Simulation summary

Task: estimate the r²SCAN+D3(BJ)-ATM result for a neutral Ga vacancy (V_Ga) in ordered Sc₀.₄Ga₀.₂Al₀.₄N [Imm2, orthorhombic] (50-atom host supercell).
Answer: total spin magnetic moment of the cell 3 μB and maximum local spin moment 0.640 μB

Task: estimate the r2SCAN meta-GGA result for Cr₇Ge [R3̄m, rhombohedral] (near configuration).
Answer: total spin magnetic moment of the cell 0.000 μB